First-principles data

ordered Mg₀.₇₅Hg₀.₂₅Se (space group Pmn2₁) by r²SCAN+SOC => E_g (r2SCAN+SOC) 2.05 eV
Sr₄PbCeO₈ (strontium lead cerium oxide) (space group P2/m) by r²SCAN+SOC => E_g (r2SCAN+SOC) 2.13 eV